Q: What does HSE06-D3(BJ)//r2SCAN+rVV10 give for the reaction O-SiH2(NEt2)* → O-SiH3* + EtN=CHMe (β-hydride elimination; following O-H* + SiH2(NEt2)2 → O-SiH2(NEt2)* + HNEt2; the grafted Si is bonded to one O of the surface) on α-cristobalite SiO2(101) with 4.9 single silanols per nm² (1.63 nm² cell) (remark: not checked against measurements; a lower path may exist)?
A: The activation barrier is 2.81 eV and the reverse barrier from the adsorbed products is 1.42 eV.

Q: What does rev-vdW-DF2//r2SCAN+rVV10 give for the reaction SiHCl3(g) + H* → SiHCl2* + HCl(g) (exchange with a surface group; the two bonds swap partners) at a surface Si atom on H-terminated Si(110) (surface cell area 1.25 nm²) (remark: not checked against measurements)?
A: The Ea from the adsorbed state is 2.34 eV, the apparent activation energy (TS relative to the separated reactants) is 2.07 eV, the reverse barrier from the adsorbed products is 1.58 eV and the overall reaction barrier, maximum energy rise from any state to a subsequent state, including product desorption is 2.34 eV.